When CGeSi4Sn2 (Pm, No. 6) is calculated with DFT-HSE06 (remark: doubtful: it includes the strain energy of another functional's geometry), the mixing energy relative to Si2GeSn and Si2CSn in the P2/m structure is 72.22 meV per atom.